Simulation summary

Calculations on Co4Pt20BP3 (P4/mmm) with r²SCAN (remark: the magnetic order is undecided) yield a magnetization M of 0.0 μB/atom.

With r²SCAN, we obtain for Sc2NiAs (No. 38) a formation energy from the elements of -1.0 eV/atom.

With r2SCAN+rVV10, we obtain for a (110) slab of Al5As3S3 (No. 26) a γ_surf of 0.7 J m⁻².

With r2SCAN+rVV10, we obtain for a (401) slab of W2Re3O2N8H5 (No. 8) (remark: may be polar) a γ_surf of 1.9 J m⁻².

With r²SCAN, we obtain for a (100) slab of K3Ca12Bi4Se3Br9 (No. 223) a VBM depth below vacuum of 3.5 eV.

With r2SCAN+rVV10, we obtain for a (11-20) slab of BaSrTeSe (No. 160) a γ_surf of 0.8 J m⁻².

Calculations on molybdenum trioxide (No. 146) with r2SCAN+U yield a magnetization M of 0.0 μB/atom.

Calculations on KZr3O2N2 (No. 164) with r²SCAN yield a formation energy from the elements of -2.3 eV/atom.